DFT results

Crystal & Space group & Case & Method & Remark & Result \\
\hline
W$_{2}$TiB$_{6}$ & R$\bar{3}$m, No. 166 & - & PBE & - & DOS near E$_{F}$ (about ±0.2 eV) 0.404 states/eV per atom \\
Cu$_{2}$La & P6/mmm, No. 191 & - & PBE & - & DOS near E$_{F}$ (about ±0.2 eV) 0.651 states/eV per atom; ⟨v$_{F}$⟩ 5.165 10⁵ m/s \\
MoZr$_{3}$Si$_{4}$ & Pm, No. 6 & lattice parameters set to Ti$_{3}$MoSi$_{4}$ values & SCAN & - & DOS near E$_{F}$ (about ±0.2 eV) 0.441 states/eV per atom \\
TiSi (titanium monosilicide) & Cmmm, No. 65 & -4.5% isotropic strain within the (001) plane & PBE & - & DOS near E$_{F}$ (about ±0.2 eV) 0.507 states/eV per atom; energy relative to the unstrained structure 38.99 meV/atom; average of the two in-plane principal stresses (tension taken as positive) -9.913 GPa \\
Fe6GaSn & P-6m2 & - & PBEsol & - & DOS near E$_{F}$ (about ±0.2 eV) 0.547 states/eV per atom; spin polarisation in the vicinity of the Fermi level -25.03 %; largest atomic spin magnetic moment 2.179 μ_B \\
Mn$_{2}$La$_{2}$I & P$\bar{6}$m2, No. 187 & - & PBEsol & - & DOS near E$_{F}$ (about ±0.2 eV) 1.075 states/eV per atom \\
VTiHfTe$_{6}$ & P3m1, No. 156 & lattice parameters set to HfZrVTe$_{6}$ values & optB88-vdW & - & DOS near E$_{F}$ (about ±0.2 eV) 0.534 states/eV per atom; spin polarisation in the vicinity of the Fermi level 42.02 %; largest atomic spin magnetic moment 1.597 μ_B \\
AlInO$_{3}$ & Pm$\bar{3}$m, No. 221 & lattice parameters set to LaAlO$_{3}$ values & LAK & - & DOS near E$_{F}$ (about ±0.2 eV) 0.220 states/eV per atom \\
ZnCu$_{6}$ & R$\bar{3}$m, No. 166 & +3% isotropic strain within the (0001) plane & PBEsol & - & DOS near E$_{F}$ (about ±0.2 eV) 0.291 states/eV per atom; energy relative to the unstrained structure 16.42 meV/atom; average of the two in-plane principal stresses (tension taken as positive) 7.398 GPa \\
FeCo$_{3}$ & Pm$\bar{3}$m, No. 221 & - & r2SCAN & - & DOS near E$_{F}$ (about ±0.2 eV) 0.583 states/eV per atom; ⟨v$_{F}$⟩ 4.978 10⁵ m/s; spin polarisation in the vicinity of the Fermi level -58.49 %; largest atomic spin magnetic moment 2.870 μ_B \\
AgBiO3 & R-3 & +2.4% uniaxial strain along [0001] & PBEsol & - & DOS near E$_{F}$ (about ±0.2 eV) 0.755 states/eV per atom; energy relative to the unstrained structure 1.229 meV/atom; σ$_{uniaxial}$ (tensile > 0) 1.172 GPa \\
ReTiS$_{2}$Se$_{2}$ & - & sheet & LDA & - & DOS near E$_{F}$ (about ±0.2 eV) 0.346 states/eV per atom \\
Bi$_{2}$Sn$_{3}$ & Pn$\bar{3}$m, No. 224 & uniaxial [111] strain of +4.5% & PBEsol & doubtful: the k-mesh, or the interpolation on it, may be too coarse & DOS near E$_{F}$ (about ±0.2 eV) 0.379 states/eV per atom \\
Zn3Sb2 & Pn-3m & - & r2SCAN+rVV10 & doubtful & DOS near E$_{F}$ (about ±0.2 eV) 0.238 states/eV per atom \\
NiTi$_{3}$Si$_{4}$ & Pm, No. 6 & +0.75% isotropic strain within the (001) plane & AM05 & - & DOS near E$_{F}$ (about ±0.2 eV) 0.490 states/eV per atom \\
WCu & P4/mmm & -1% biaxial strain in the (001) plane & r2SCAN & - & DOS near E$_{F}$ (about ±0.2 eV) 0.723 states/eV per atom; ⟨v$_{F}$⟩ 5.261 10⁵ m/s \\